DFT results

| Crystal | Symmetry | System | Theory | Remark | Substitutional energy [eV] |
|---|---|---|---|---|---|
| Cu3PSSe3 | Cm | Bi substituting for Se (site 1 of 2), 1 in 12 | r2SCAN | - | 1.58 |
| AlPt₇ | Fm3̄m | Ga-on-Al substitution (Ga_Al), 1 in 4 | PBEsol | - | 0.89 |
| rhombohedral perovskite CuLaO₃ | - | Mg-on-La substitution (Mg_La), 1 in 8 | rev-vdW-DF2 | doubtful: it includes the strain energy of another functional's geometry | 5.12 |
| Sc₂MgSi₂ | P4/mbm | Mn-on-Sc substitution (Mn_Sc), 1 in 12 | r2SCAN | - | 2.05 |